DFT results

Compound & Space group & System & Method & Result \\
\hline
A15 niobium-germanium & Pm-3n & Cd_Nb, on 1 of 24 sublattice sites & PBEsol & density of electronic states g(E) within roughly 0.4 eV on either side of the Fermi level 0.877 states/eV per atom \\
trigonal Al3 Pt2 & P-3m1 & vanadium-on-Pt substitution, on 1 of 18 sublattice sites & rev-vdW-DF2 & density of electronic states g(E) within roughly 0.4 eV on either side of the Fermi level 0.262 states/eV per atom; spin polarisation near the Fermi level 4.43 %; total spin magnetic moment of the cell 3.133 Bohr magnetons; largest local spin magnetic moment μ_spin 2.123 Bohr magnetons \\